Computed values

formula & symmetry & system & method & net moment [μB/atom] \\
\hline
PtCuF$_6$ (10$\bar{1}$0) surface & R$\bar{3}$ & 5.8 Å thin film & PBEsol & 0.12 \\